Calculated properties

When an O atom (in CHO2; bonded to C; accepting an H bond from O) of the adsorbed product of the step OH* + HCOOH → O2CH* + H2O on hydroxylated rutile SnO2(110) (OH_t 4.7 nm⁻², OH_br 4.7 nm⁻²) (at a coverage of 0.78/nm²) is calculated with r2SCAN on r2SCAN+rVV10 geometries (remark: the product may have lower forms), the Q_Bader of O (ground state) is -1.21 e, the Bader charge of O with the core hole (hole charge included) is -0.68 e and the core-hole-induced increase in the adsorbate's Bader electron count (overestimates CT) is 0.21.

When gaseous WI2 (name: tungsten diiodide) is calculated with G0W0@ωB97X-D3(BJ)//ωB97X-D3(BJ) (remark: not checked against measurements), the E_B of occupied level 7 (numbered from the HOMO, degenerate levels grouped) is 10.7 eV, the E_B of occupied level 8 (numbered from the HOMO, degenerate levels grouped) is 10.8 eV, the E_B of occupied level 9 (numbered from the HOMO, degenerate levels grouped) is 11.1 eV, the E_B of occupied level 10 (numbered from the HOMO, degenerate levels grouped) is 11.1 eV, the E_B of occupied level 11 (numbered from the HOMO, degenerate levels grouped) is 12.0 eV and the E_B of occupied level 12 (numbered from the HOMO, degenerate levels grouped) is 12.4 eV.

When the saddle point for the gas-phase Si(OCH3)4 + GeH4 → SiH(OCH3)3 + GeH3OCH3 ligand-exchange reaction (S = 0 pathway) is calculated with ωB97X-D3(BJ), the r(Ge–O) for the bond being formed is 1.91 Å and the Mayer bond order between the bond-forming Ge and O atoms is 0.60.

We ran r2SCAN+rVV10//rev-vdW-DF2 on HI(ads) → H(ads) + I(ads) on Al/Rh-terminated RhAl(110) with a preadsorbed I coverage of 4.9 nm⁻² (slab area 1.01 × 10⁻¹⁴ cm² per cell) (remark: not checked against measurements; an adsorbed state may be short-lived) and found that its ΔE of reaction with adsorbates at infinite separation is -1.22 eV.

When the reaction O(surface) + 1/2 S2(g) → S(surface) + 1/2 O2(g) on initially bare rutile TiO2(110), after replacing 7.8 O per nm² by S (periodic surface cell, 1.15 nm² in area) is calculated with HSE06//r2SCAN+rVV10 (remark: not checked against measurements; sensitive to the slab's thickness), the mean energy change of the reaction on going from zero to this coverage is 2.38 eV.

When the reaction TiCpCl2* → TiCpCl* + Cl* on Si-terminated TiSi(210) (axes b < c < a) is calculated with r2SCAN+rVV10//rev-vdW-DF2 (remark: the same calculation in rev-vdW-DF2 missed its lab check), the activation energy (E_a) relative to the adsorbed reactant state is 0.43 eV.

We ran ωB97M-V with measured sublimation enthalpies on the reaction Ir(CH2CHCH2)3(g) → Ir(s) + 2 CH2CCH2(g) + 3/2 C2H2(g) + 2 H2(g) (remark: this method missed its lab check) and found that its ΔH_298K for the reaction is 4.98 eV.

We ran LDA on Al0.67Sc0.33N in the sodium chloride structure with Hf occupying 8.33% of the cation positions and C occupying 8.33% of the anion positions (fully relaxed, single Al28Sc16Hf4C4N44 SQS) (remark: not checked against measurements) and found that its cell length a is 4.240 Å.

We ran r²SCAN on H_int in a-InGaSnZnO, In:Ga:Sn:Zn = 2:1:1:2 (Q = -1, μ_3-hydroxo, r(M–O) = 1.93, 2.01, 2.42 Å for M = Ga, Zn, In, shortest r(H···O′) = 2.77 Å) (remark: a learned potential made the glass; this method's wavenumbers just missed their lab check) and found that its harmonic vibrational frequency of the O-H stretch is 3207 1/cm, its r(O–H) is 0.986 Å and its H Bader charge is 0.50 e.

When a suspended (10-10)-oriented film, 0.46 nm in thickness, of Al3Ir (#194) (4 atomic layers, Al-terminated on both sides, T = 300 K, transport along [1-210], projected onto atomic spheres) is calculated with r²SCAN (remark: partly reconstructed from the ideal cut), the fraction of the ballistic conductance carried by layer 1 from the top (Al) is 12.4 % and the fraction of the ballistic conductance carried by layer 2 from the top (Al/Ir) is 37.6 %.

When the Cu-Mg pair (Cu_i–Mg_Si) in α-quartz SiO2 (charge +2, spin 3/2, about C1 symmetry, nucleus: O with 1 Si at 1.68 Å and 1 Mg at 1.93 Å, 3.18 Å from the atom with the most spin) is calculated with r2SCAN on HSE06 geometries (remark: in a test radical the isotropic part was over 25% off the all-electron value), the isotropic hyperfine parameter a for ¹⁷O is -29.1 MHz and the ¹⁷O dipolar hyperfine coupling T (A∥ = a_iso + 2T) is -39.0 MHz.

When the aqueous oxidation of the Ge-Ge bond of Ge(OH)2-Ge on an edge of a ten-atom cage cut from germanium and capped with H, as on a (100) face (a cluster model of germanium) by H2O2 (3 extra explicit H2O, [etchant] = 1 M, multistep oxidation, not the lowest path found) is calculated with PBE0-D3(BJ)/SMD//B3LYP-D4 (remark: this method missed its lab check; ωB97M-V's barriers for Ge and SiGe are far above those from measured etch rates), the largest free energy barrier at 25 °C measured from the reactants or any preceding minimum is 124.0 kJ mol⁻¹.

We ran RPBE on rescaled r2SCAN geometries on the V_Ni–N complex in Ni3Al (#221) (remark: not checked against measurements; run without spin, though r2SCAN would give the crystal moments) and found that its base-10 logarithm of the number of vacancies per host atom needed to bind half of the nitrogen atoms at 100 °C is -5.9, its base-10 logarithm of the number of vacancies per host atom needed to bind half of the nitrogen atoms at 400 °C is -3.7 and its base-10 logarithm of the number of vacancies per host atom needed to bind half of the nitrogen atoms at 800 °C is -2.7.

We ran HSE06 on r2SCAN geometries on a Zn atom (bonded to 4 O at 1.91 to 2.10 Å) in non-crystalline In–Ga–Zn oxide with [In]:[Ga]:[Zn] = 1:3:6 (no defects, quench #7) (remark: such values missed their lab check; a learned potential made the glass) and found that its QCC C_Q for Zn-67 is 25.7 MHz.

We ran RPBE on rescaled r2SCAN geometries on the V_W–S complex in WN (#221) (S in V_W (3 W, 3 N nearby), displaced host N, solution energy with vacancy formation, S from H2S, H2 released, μ_W = elemental W) (remark: not checked against measurements) and found that its solution energy E_sol excluding zero-point energy is 3.71 eV and its E_sol incl. r2SCAN ZPE is 3.65 eV.

We ran HSE06 on a Ru-for-Si substitution in 4H-SiC (4H polytype, charge -1, spin 1/2, on the hexagonal site of Si, about Cs symmetry, nucleus: C with 4 Si at 1.88 to 1.90 Å, 4.77 Å from the atom with the most spin) and found that its ¹³C hyperfine A-tensor eigenvalue closest to zero is 12.9 MHz, its principal ¹³C hyperfine coupling constant of intermediate magnitude is 12.9 MHz, its ¹³C hyperfine tensor eigenvalue with the largest absolute value is 16.3 MHz and its core-polarization contribution to the ¹³C isotropic hyperfine coupling constant is -0.88 MHz.

We ran G0W0@ωB97X-D3(BJ)//ωB97X-D3(BJ) on gaseous Ni(CO)2(PMe3) (name: dicarbonyl(trimethylphosphine)nickel) (remark: not checked against measurements) and found that its E_B of occupied level 7 (numbered from the HOMO, degenerate levels grouped) is 12.2 eV, its E_B of occupied level 8 (numbered from the HOMO, degenerate levels grouped) is 14.0 eV, its E_B of occupied level 9 (numbered from the HOMO, degenerate levels grouped) is 14.1 eV, its E_B of occupied level 10 (numbered from the HOMO, degenerate levels grouped) is 14.5 eV, its E_B of occupied level 11 (numbered from the HOMO, degenerate levels grouped) is 15.1 eV and its E_B of occupied level 12 (numbered from the HOMO, degenerate levels grouped) is 15.1 eV.

When an O atom (bonded to 2 In and 3 Zn; to 2 In and 2 Zn without the defect; 3.99 Å from the defect) at an O vacancy (charge 0; the missing O was bonded to 1 In, 1 Ga and 2 Zn; nearest metals Ga at 1.4 Å, Zn at 1.6 Å, Zn at 1.7 Å, In at 2.7 Å and Zn at 3.3 Å) in non-crystalline In–Ga–Zn oxide with [In]:[Ga]:[Zn] = 5:1:6 is calculated with LAK on r2SCAN geometries (remark: such values missed their lab check; a learned potential made the glass), the electric quadrupole coupling constant C_Q of the O-17 nucleus is -3.46 MHz.

When a C atom (bonded to H, 2 C and Hf; one of 5 alike) of intact adsorbed HfCp(NMe2)3 on clean Pt(111) surface (at a coverage of 0.94/nm²) is calculated with r2SCAN ΔSCF on r2SCAN+rVV10 geometries (remark: not checked against measurements; the hole is probably overscreened in this small cell; a charge-transfer final state, so the main line may lie higher), the core-level C 1s binding-energy shift (relative to C bonded to H, 2 C and Hf in gaseous HfCp(NMe2)3, after adding the adsorbate-free surface's work function) is 1.01 eV and the final-state (screening) part of the C 1s shift (relative to C bonded to H, 2 C and Hf in gaseous HfCp(NMe2)3, after adding the adsorbate-free surface's work function) is -1.56 eV.

When a C atom (bonded to 3 H and N; one of 3 alike) of intact adsorbed NMe3 on hydroxylated m-ZrO2(-111) slab with 4.5 bridge-bonded OH per nm² of surface (at a coverage of 0.75/nm²) is calculated with PBEsol ΔSCF on r2SCAN+rVV10 geometries (remark: its lab check passed, but had no case like this), the binding energy E_b of the carbon 1s level with respect to the vacuum level of the surface without adsorbates (calibrated to one measured line) is 290.22 eV.

We ran ωB97M-V/SMD//B3LYP-D4 with no outer waters on the [Cu(C6H5O3)(H2O)4]⁺ cation in water (octahedral, doublet, ligand bound by 1 carbonyl O and 1 phenolic O; ligand, in any protonation state: maltolate) and found that its Cu IAO atomic charge is 1.43 e, its intrinsic atomic orbital charge on the maltolate ligand is -0.68 e, its average IAO charge per water ligand is 0.06 e, its most positive H atomic charge (IAO) is 0.439 e and its N_α − N_β on Cu is 0.77.

When a Ga atom (bonded to 5 O; 3.44 Å from the defect) at an O vacancy holding one H (charge -1; as H on metal; the missing O was bonded to 3 Ga; nearest metals Ga at 1.6 Å, Ga at 1.9 Å, Ga at 2.1 Å, Ga at 3.2 Å and Ga at 3.4 Å) in amorphous Ga2O3 (a-Ga2O3) is calculated with LAK on r2SCAN geometries (remark: such values missed their lab check; a learned potential made the glass; metals trap two of the electrons), the ⁷¹Ga NMR quadrupolar coupling parameter C_Q is -18.8 MHz.

When an extra Ir atom in amorphous LaAlO3 (charge 0, mean over cells) is calculated with PBEsol on r2SCAN geometries (remark: not checked against measurements; a learned potential made the glass), the E_m (10 Å, from lowest-energy site) is 1.74 eV.

When the transition state of the gas-phase protolysis Cu(dmap)2 + N2H4 → Cu(NH2NH)(dmap) + Hdmap (doublet path; Hdmap: 1-dimethylamino-2-propanol, dmap: 1-dimethylamino-2-propoxide) is calculated with ωB97X-D3(BJ), the length of the Cu-N bond being cleaved is 2.07 Å, the Mayer bond order for the Cu-N bond being cleaved is 0.57, the length of the H-N bond being cleaved is 1.22 Å, the Mayer bond order for the H-N bond being cleaved is 0.56, the r(Cu–N) for the bond being formed is 2.03 Å and the Mayer bond order between the bond-forming Cu and N atoms is 0.60.

We ran HSE06 on r2SCAN geometries on a Ga atom (bonded to 4 O; 3.89 Å from the defect) at interstitial H (charge -1; as H on metal; nearest metals Ga at 1.6 Å, Ga at 2.6 Å, Ga at 2.7 Å, Ga at 2.8 Å and Zn at 2.9 Å) in a-GaZnO (Ga:Zn = 5:1) (remark: such values missed their lab check; a learned potential made the glass; usually not the lowest form at this charge) and found that its ⁷¹Ga NMR quadrupolar coupling parameter C_Q is 10.6 MHz.

We ran r2SCAN+rVV10 + transition-state theory with a kT/h prefactor on a Si dangling bond back-bonded to three O atoms near the interface of SiO2 on Si0.75Ge0.25(110) strained to Si (4.3 Å into the amorphous SiO2 from interface 2, total charge 0, reaction: Si-H + HCl → Si-Cl + H2) (remark: one path at one site in one model; not checked against measurements) and found that its log10 of the ZPE-corrected reverse rate constant in s⁻¹ at 125 °C is -19.0 and its log10 of the ZPE-corrected reverse rate constant in s⁻¹ at 400 °C is -5.7.

When adsorbed SiH3SiH2 on Me-amd-precovered (3.1 nm⁻²) Ru(0001) (1.59 nm² cell, Me-amd: N,N'-dimethylacetamidinate) is calculated with r2SCAN+rVV10//rev-vdW-DF2 (remark: the same calculation in rev-vdW-DF2 missed its lab check on clean surfaces; an adsorbate has partly split; an adsorbed state may be short-lived; the clean surface's cell may differ in width), the weakening of adsorption relative to the clean surface (positive if weaker) is 1.47 eV.

We ran PBEsol on HSE06 geometries on a Mn-for-Si substitution in zinc-blende Si0.5Ge0.5 (an ordered alloy, charge 0, spin 3/2, about C3v symmetry, nucleus: Mn with 4 Ge at 2.45 to 2.51 Å, part of the defect and with the most spin) (remark: not checked against measurements; may be spin-contaminated; sensitive to the k-mesh; rough, as it's sensitive to the k-mesh) and found that its nuclear quadrupole coupling constant of ⁵⁵Mn is -51.8 MHz.

We ran RPBE//r2SCAN+rVV10 on the reaction MoF6 → MoF5* + F* (dissociative adsorption) on Cu(111) clean surface (slab model with a 0.88 nm² lateral cell) (remark: not checked against measurements) and found that its E_ads of the unreacted molecule (negative = bound) is 0.02 eV.

We ran a mean-field microkinetic model on r2SCAN+rVV10//rev-vdW-DF2 (worse than guessing on published processes) on thermal ALD of Ni2Al3 on Al-terminated Ni2Al3(10-11) from Ni(dmap)2, then Al(C2H5)3 (doses: 10 Pa for 2 s then 100 Pa for 10 s, with 5 s purges, dmap: 1-dimethylamino-2-propoxide) (remark: this model missed its lab check; growth from the precursor alone may be false; the precursor already loosens a ligand as it lands; the model has no sink for the precursor's carbon, so any that stays limits growth; saturation is unsure, as dense layers rebuild the surface; self-limited growth, with solid Al2O3 favoured; the amount may depend on the film's assumed reach) and found that its net GPC (Al, 200 °C) is 2.6 atoms/nm² and its net GPC (Ni, 200 °C) is 1.8 atoms/nm².

We ran RPBE on a 4-atom Pd cluster on Ti(0001) (lowest form found, unreacted with the surface) (remark: the same calculation in r2SCAN+rVV10 missed its lab check; a larger cell may hold a lower, longer shape; the slab's magnetism may be an artefact) and found that its island binding energy per atom with respect to well-separated adatoms (> 0 if bound) is 0.04 eV, its detachment energy of one atom to an isolated adatom is -0.01 eV, its E_b/n relative to isolated gas-phase atoms (positive = bound) is 4.27 eV and its dissociation energy into adsorbed 2-atom and 2-atom clusters is 0.04 eV.

We ran r²SCAN on a Na-for-Zn substitution in ZnO (q = -1, C3v) and found that its interatomic distance d_Na–O from the defect Na, averaged over 4 adjacent O atoms is 2.178 Å and its total spin magnetic moment is 0 Bohr magnetons.